First-principles data

r2SCAN meta-GGA gives ordered Cs0.5Rb0.5CdSb in P4mm a formation energy from the elements of -0.52 eV per atom.
r2SCAN meta-GGA gives Ba2Mg2BiSbH2 in P4mm (superlattice with a 1 + 1 repeat) an electron effective mass of 0.34 m0.
PET-OMat-S (machine-learned potential) predicts that Ti2WAl2Ga in C2/m has an atomic volume of 16.3 Å³ per atom.
DFT-LDA gives CsRbCaMgSb2 in Pmm2 (1 + 1 superlattice) (remark: doubtful) a hole conductivity effective mass (directional harmonic mean) of 0.811 m0.